Calculated properties

Formula & Symmetry & System & Functional & Result \\
\hline
SiCl$_3$ & C2/m, monoclinic & - & r2SCAN+rVV10 & convex hull distance ΔE$_{hull}$ 26 meV per atom; cohesive energy E$_c$ 3.57 eV atom⁻¹; volumetric mass density 1.98 g/cm3 \\
AlCa$_3$Sb$_3$ & Pnma, orthorhombic & T = 300 K & r2SCAN+rVV10 & frequency at 50% cumulative lattice thermal conductivity for 100 nm grains 49 cm^-1; frequency at 90% cumulative lattice thermal conductivity for 100 nm grains 98 cm^-1 \\